Simulation summary

1. Na2NiH5 [P4/mmm]: r2SCAN bulk modulus B0 33 GPa
2. KBPO4F [Cc]: r2SCAN bulk modulus B0 41 GPa
3. Sr4V4O11 [Pm]: r2SCAN+U+rVV10 bulk modulus B0 148 GPa
4. YVO3 [Pnma]: r2SCAN bulk modulus B0 199 GPa